{"formula": "Al on In's site with added H near the interface of amorphous Al2O3 on bixbyite In2O3(001)", "case": "6.6 Å into the bixbyite In2O3 from interface 1", "xc": "TASK", "remark": "one site in one model; one charge is only metastable; involves a charge at which the stack's own anions bond to each other; its depth differs with its charge; the same calculation in HSE06 missed its lab check", "ε(+3/+1) relative to the valence band maximum of bixbyite In2O3 [eV]": -0.17}